Computed values

Crystal	Symmetry	System	Theory	Remark	Isotropic hyperfine coupling constant a_iso for ¹¹⁵In [MHz]	Anisotropic ¹¹⁵In hyperfine interaction constant b (A∥ = a + 2b) [MHz]
bixbyite In2O3	Ia-3	Hg on In's site, charge 0, spin 1/2, on the In site with 6 O at a mean 2.19 Å, about C2 symmetry, nucleus: In with 6 O at 2.11 to 2.22 Å, 4.17 Å from the atom with the most spin, mean of 2 alike	r2SCAN on HSE06 geometries	the isotropic part lacks core polarization	-25.1	-0.49
indium monophosphide	-	P-on-In antisite defect complexed with an In vacancy, charge 0, spin 1/2, about Cs symmetry, nucleus: In with 4 P at 2.55 to 2.57 Å, 2.55 Å from the atom with the most spin	PBEsol on HSE06 geometries	a lower, rearranged state exists; the isotropic part lacks core polarization	-71.5	-1.29